DFT results

gaseous SiCl2(PMe3)⁻, doublet, in loosely held pieces, anion of: dichloro(trimethylphosphine)silicon | ωB97X-D3(BJ) | shortest Si-Cl distance: 2.209 Å | Si-P distance: 4.913 Å